Simulation summary

Task: estimate the r²SCAN result for NaBiF4 [P4/mmm].
Answer: shortest Bi–F distance 2.37 Å and shortest Na–F distance 2.43 Å

Task: estimate the r²SCAN result for Zr2Ni4ZnAl [#164].
Answer: shortest Ni–Al distance 2.44 Å, shortest Ni–Zn distance 2.45 Å and shortest Zr–Ni distance 2.67 Å

Task: estimate the r²SCAN result for Ni5Ga6 [#71].
Answer: shortest Ni–Ga distance 2.43 Å

Q: What does r2SCAN+rVV10 give for AgHgCdCl5 [#15]?
A: The shortest Hg–Cl distance is 2.40 Å, the shortest Ag–Cl distance is 2.46 Å and the shortest Cd–Cl distance is 2.53 Å.

Task: estimate the r²SCAN result for AgCrO4 [#14].
Answer: shortest O–O bond length 1.42 Å, shortest Cr–O distance 1.62 Å and shortest Ag–O distance 2.25 Å

Q: What does r2SCAN+rVV10 give for Na2LaAcSe4 [#10]?
A: The shortest La–Se distance is 3.02 Å, the shortest Na–Se distance is 3.06 Å and the shortest Ac–Se distance is 3.09 Å.

Task: estimate the r²SCAN result for SrRh12Si6 [#166].
Answer: shortest Rh–Si distance 2.34 Å and shortest Sr–Rh distance 3.40 Å

Task: estimate the r²SCAN result for BaRuO4Cl [#2].
Answer: shortest Ru–O distance 1.70 Å, shortest Ba–O distance 2.76 Å and shortest Ba–Cl distance 3.06 Å

Task: estimate the r²SCAN result for MgRh4Sn2 [#166].
Answer: shortest Rh–Sn distance 2.61 Å and shortest Mg–Rh distance 2.66 Å

Q: What does r²SCAN give for MnNiSb2 [#164]?
A: The shortest Ni–Sb distance is 2.63 Å and the shortest Mn–Ni distance is 2.71 Å.

Q: What does r2SCAN+U give for BaSr2Cu3O6 [#123]?
A: The shortest Cu–O distance is 1.77 Å, the shortest Sr–O distance is 2.61 Å and the shortest Ba–O distance is 2.74 Å.

Task: estimate the r²SCAN result for Li3PaU3S8 [#166].
Answer: shortest Pa–S distance 2.73 Å, shortest Li–S distance 2.76 Å and shortest U–S distance 2.81 Å

Q: What does r2SCAN+rVV10 give for Cs4LaCe3Se8 [#166]?
A: The shortest Ce–Se distance is 3.00 Å, the shortest La–Se distance is 3.03 Å and the shortest Cs–Se distance is 3.60 Å.

Q: What does r2SCAN+U+rVV10 give for Tl2PbMnBr6 [#148]?
A: The shortest Mn–Br distance is 2.67 Å, the shortest Pb–Br distance is 2.99 Å and the shortest Tl–Br distance is 3.30 Å.

Q: What does r2SCAN+rVV10 give for Ba9Sb3N2 [#164]?
A: The shortest Ba–N distance is 2.56 Å and the shortest Ba–Sb distance is 3.84 Å.

Task: estimate the r²SCAN result for Y3SiO [#62].
Answer: shortest Y–O distance 2.40 Å and shortest Y–Si distance 2.83 Å

Task: estimate the r²SCAN result for Sr2Pd5Si4 [#64].
Answer: shortest Pd–Si distance 2.41 Å and shortest Sr–Pd distance 3.13 Å

Q: What does r2SCAN+U give for Ba2MnTaO6 [C2/c]?
A: The shortest Ta–O distance is 1.92 Å, the shortest Mn–O distance is 1.97 Å and the shortest Ba–O distance is 2.77 Å.

Q: What does r2SCAN+rVV10 give for KTcCl3 [C2/c]?
A: The shortest Tc–Tc bond length is 2.04 Å, the shortest Tc–Cl distance is 2.40 Å and the shortest K–Cl distance is 3.06 Å.

Q: What does r²SCAN give for LiCrSnS4 [#74]?
A: The shortest Li–S distance is 2.40 Å, the shortest Cr–S distance is 2.43 Å and the shortest Sn–S distance is 2.54 Å.

Q: What does r²SCAN give for CaRh3As2 [#12]?
A: The shortest Rh–As distance is 2.36 Å and the shortest Ca–As distance is 3.02 Å.

Q: What does r²SCAN give for Sc4PdZn [P4/mmm]?
A: The shortest Sc–Pd distance is 2.85 Å and the shortest Sc–Zn distance is 2.90 Å.

Q: What does r²SCAN give for Cu2InSn [#38]?
A: The shortest Cu–Cu bond length is 2.51 Å, the shortest Cu–In distance is 2.69 Å and the shortest Cu–Sn distance is 2.70 Å.

Q: What does r²SCAN give for Pd15ZnBi4 [#123]?
A: The shortest Pd–Pd bond length is 2.73 Å, the shortest Pd–Zn distance is 2.73 Å and the shortest Pd–Bi distance is 2.81 Å.

Q: What does r2SCAN+rVV10 give for C15H12ClN5O [#4]?
A: The shortest C–Cl distance is 1.74 Å.

Q: What does r²SCAN give for Mn3PdAl4 [#47]?
A: The shortest Mn–Al distance is 2.62 Å and the shortest Pd–Al distance is 2.64 Å.

Q: What does r²SCAN give for Ca5Pd3 [I4/mcm]?
A: The shortest Pd–Pd bond length is 2.72 Å and the shortest Ca–Pd distance is 2.99 Å.

Q: What does r2SCAN+rVV10 give for CsPu2Br5 [#71]?
A: The shortest Pu–Br distance is 2.99 Å and the shortest Cs–Br distance is 3.75 Å.

Q: What does r²SCAN give for Y8Ge3AsS4 [#166]?
A: The shortest Y–Ge distance is 2.84 Å, the shortest Y–As distance is 2.86 Å and the shortest Y–S distance is 2.87 Å.

Task: estimate the r²SCAN result for ordered ZnGa0.5Al0.5 [#12].
Answer: shortest Zn–Ga distance 2.75 Å and shortest Zn–Al distance 2.76 Å

Task: estimate the r²SCAN result for Sc2Rh3Pt3 [#47].
Answer: shortest Sc–Rh distance 2.75 Å, shortest Rh–Pt distance 2.76 Å and shortest Pt–Pt bond length 2.78 Å

Task: estimate the r²SCAN result for KScW2O8 [#15].
Answer: shortest W–O distance 1.80 Å, shortest Sc–O distance 2.11 Å and shortest K–O distance 2.71 Å